Formula & System & Functional & Remark & log10(r/s⁻¹) per free site from the gas at 1 Torr and 100 °C & log10(r/s⁻¹) per free site from the gas at 1 Torr and 200 °C & log10(r/s⁻¹) per free site from the gas at 1 Torr and 300 °C & log10(r/s⁻¹) per free site from the gas at 1 Torr and 400 °C \\
\hline
SiO2(101) (α-cristobalite, 4.9 single silanols/nm²) & reaction O-Si(SiCl3)Cl2* + H2 → O-SiH(SiCl3)Cl* + HCl (co-reactant's ligand exchange; following O-H* + Si2Cl6 → O-Si(SiCl3)Cl2* + HCl; the grafted Si is bonded to one O of the surface; SiCl3 = trichlorosilyl), simulation cell of area 1.63 nm² & transition-state theory on r2SCAN+rVV10 & this method missed its lab check on barriers & -22.5 & -16.9 & -13.2 & -10.7 \\